Computed values

orthorhombic nickel monosilicide (Pnma), Ge on the Ni site by r²SCAN (remark: not checked against measurements) => V_rel 9.2 Å³, strain derivative of the formation energy under tensile biaxial strain in the (001) plane -175 meV/%, strain derivative of the defect formation energy under uniaxial tension along [100] 8 meV/%
an isolated pair of neutral Na and S atoms, lowest electronic state found, the interaction energy over the bare nuclei's repulsion by scalar-relativistic r²SCAN (remark: not checked against measurements) => screening function Φ(R = 1.5 Å) 0.00353, screening function Φ(R = 1.6 Å) 0.00215, screening function Φ(R = 1.8 Å) 0.000140, screening function Φ(R = 2 Å) -0.00110, screening function Φ(R = 2.2 Å) -0.00201
cyclo[C(CC)CCCHCHCH]* → CCHCHCHC(C)CC* on Mo(321) by RPBE//rev-vdW-DF2 => ETS − EIS, with the adsorbed reactant as initial state 0.88 eV
a Ge dangling bond (backed by two Ge and one O) near the interface of GeO2 on Ge(001), 0.9 Å into the Ge from interface 1, total charge 0, reaction: Ge-H + HF → Ge-F + H2 by HISS (remark: one path at one site in one model; not checked against measurements) => activation barrier in the forward direction 1.95 eV, reverse barrier 1.90 eV, ΔE = E_final − E_initial 0.05 eV
Si2=N• dangling bond near the Si3N4/polar GaN interfaces, 3.3 Å into the amorphous Si3N4 from interface 2, the N face, (000-1), of GaN against Si3N4, total charge 0, reaction: N• + H2 → N-H + H by r²SCAN (remark: one path at one site in one model; the released atom ends up bonded, not free; not checked against measurements) => formation energy of the initial state from the neutral dangling bond and gas-phase H2 0.33 eV, ΔE(∞), reactants and products each at infinite separation 0.41 eV
amorphous In2O3, In atom (bonded to 6 O at 2.08 to 2.28 Å), non-defective cell, melt-quench realization 2 by r²SCAN with semicore states (remark: such values missed their lab check, which had only other elements; a learned potential made the glass) => indium-115 quadrupolar coupling C_Q 206 MHz
amorphous In-Ga-Zn-O (In:Ga:Zn = 10:1:1), O atom (bonded to 2 In and 1 Ga; 3.19 Å from the defect) at an O vacancy (charge 0; the missing O was bonded to 3 In; nearest metals In at 1.4 Å, In at 2.1 Å, In at 2.2 Å, In at 3.2 Å and In at 3.6 Å) by r²SCAN (remark: such values missed their lab check; a learned potential made the glass) => oxygen-17 quadrupolar coupling C_Q 4.62 MHz, quadrupolar asymmetry 0.50
a-MoO3 surface (4.1 OH nm⁻²) representing the native oxide of molybdenum, reaction O-H* + HfCp2Cl2 → O-Hf(C5H5)2Cl* + HCl (HfCp2Cl2 = dichlorobis(cyclopentadienyl)hafnium), 10 Pa gas pressure, 1.46 nm² cell by transition-state theory on HSE06-D3(BJ)//r²SCAN+rVV10 (remark: r2SCAN+rVV10 missed its lab check on sticking probabilities; from a constrained structure, not a true saddle; one patch of a glass that a learned potential made; with estimated vibrations) => log10 γ (γ = reaction probability per collision) at 250 °C -0.1